| compound | system | method | remark | result |
|---|---|---|---|---|
| bare Cu(100) | ordered monolayer of the carboxylic acid C11H5F17O2 (R-COOH → RCOO* + ½ H2, R = 1H,1H,2H,2H-perfluorodecyl), 2.25 molecules per nm², 1 per cell | BEEF-vdW on rev-vdW-DF2 geometries | this kind of calculation missed its lab check; such changes were mostly too negative | work-function modification Δϕ due to the coating 0.27 eV |
| amorphous Al$_{2}$O$_{3}$ with 7.2 F atoms/nm² | surface Al atom (bonded to F and 4 O, and to Cl of the adsorbate; 1.8 Å below the adsorbate-free surface's top heavy atom) beside intact adsorbed SiH2Cl2, coverage = 0.90/nm2 | r²SCAN+rVV10 | one small patch, and a learned potential made the glass; the surface is metastable, as it has a lower form | internuclear distance of the aluminum-fluorine bond 1.81 angstrom; shortest Al–O bond 1.82 angstrom; longest Al-O bond distance 2.01 angstrom; Al(surface)-Cl(adsorbate) bond distance 2.52 angstrom |
| molybdenum thermal ALD on Mo(110), precursor Mo(CO)6, second reactant O2, third reactant H2 | doses: 10 Pa for 2 s then 100 Pa for 10 s then 100 Pa for 10 s, with 5 s purges | a mean-field microkinetic model on optB88-vdW//rev-vdW-DF2 (worse than guessing on published processes) | this model missed its lab check; the model has no sink for the precursor's carbon, so any that stays limits growth; saturation is unsure, as dense layers rebuild the surface; self-limited growth, with solid MoO2 favoured | net Mo loading per cycle at T = 100 °C 2.9 atoms/nm² |
| H$_{3}$PO$_{4}$-induced Si–Si bond breaking in the water-solvated silicon model cluster SiH$_{3}$-SiH$_{3}$ | 3 more waters included explicitly, 1 mol dm⁻³ etchant, proceeds directly with no adduct | ωB97M-V/SMD//B3LYP-D4 | this method missed its lab check | relative electronic energy of the pre-reactive complex (separated reactants set to zero) -20.5 kJ mol⁻¹; electronic energy of the transition state relative to the separated reactants (Si-O forms, Si-Si breaks and 2 H transfers) 83.5 kJ/mol; electronic energy of the product complex relative to the isolated reactants -101.0 kJ mol⁻¹ |